DFT results

| crystal | space group | method | result |
|---|---|---|---|
| HfSn₂GeO₈ | Imm2, orthorhombic | SevenNet-l3i5 (machine-learned potential) | GH 90.59 GPa; modulus of elasticity (Hill average) 234.2 GPa; Hill-averaged Poisson ratio 0.293 |
| Ta₄Fe₄BiSb₃ | P-43m, cubic | DFT (PBEsol) | electron band mass 0.35 m_e |